| Compound | Symmetry | Functional | Bulk modulus B_0 [GPa] |
|---|---|---|---|
| CdAs2O6 | P-31m, No. 162 | PET-OMAD-S (machine-learned potential) | 136 |